Computed values

DFT-r2SCAN run on GeSi7 (space group P-43m, no. 215) finished: C11 = 163 GPa, C12 = 59.6 GPa, C44 = 80.3 GPa
DFT-r2SCAN run on TiIrZnAl (space group F-43m) finished: C11 = 205 GPa, C12 = 175 GPa, C44 = 122 GPa
r2SCAN+rVV10 and r2SCAN run on SnAg2TeS2 (space group Imm2, no. 44) finished: C44 = 18.0 GPa, C55 = 12.7 GPa, C66 = 4.7 GPa
r2SCAN+rVV10 and r2SCAN run on AgInAl4Se8 (space group C2) finished: C44 = 30.5 GPa, C55 = 15.7 GPa, C66 = 31.4 GPa, C15 = 1.2 GPa, C25 = 0.2 GPa, C35 = -1.0 GPa
r2SCAN+U and HSE06 run on bismuth nickelate (space group R3, no. 146) finished: C11 = 244 GPa, C12 = 126 GPa, C13 = 92.2 GPa, C33 = 166 GPa, C44 = 66.3 GPa, C14 = -3.0 GPa
DFT-r2SCAN run on Be2GeSiN4 (space group I-4, no. 82) finished: C11 = 363 GPa, C12 = 145 GPa, C13 = 152 GPa, C33 = 391 GPa, C44 = 229 GPa, C66 = 222 GPa
DFT-r2SCAN run on Na5Nd4Si4O16F (space group I-4) finished: C11 = 149 GPa, C12 = 83.3 GPa, C13 = 71.5 GPa, C33 = 166 GPa, C44 = 50.5 GPa, C66 = 36.9 GPa
DFT-r2SCAN run on Ge2Ta2O12S (space group Cc, no. 9) finished: C46 = -11.0 GPa
r2SCAN+U and HSE06 run on CuFeAlO4 (space group P21) finished: C46 = 3.6 GPa
DFT-r2SCAN run on ZnCa3O4 (space group Pmn21, no. 31) finished: C44 = 57.0 GPa, C55 = 57.7 GPa, C66 = 11.4 GPa
r2SCAN+U and HSE06 run on MgFeCr4O8 (space group Cm) finished: C44 = 63.1 GPa, C55 = 67.5 GPa, C66 = 72.6 GPa, C15 = -12.7 GPa, C25 = 22.0 GPa, C35 = 9.5 GPa
r2SCAN+rVV10 and r2SCAN run on CaHAsO4·2H2O (space group Cc, no. 9) finished: C44 = 16.6 GPa, C55 = 25.8 GPa, C66 = 8.8 GPa, C15 = -2.3 GPa, C25 = -2.7 GPa, C35 = -5.9 GPa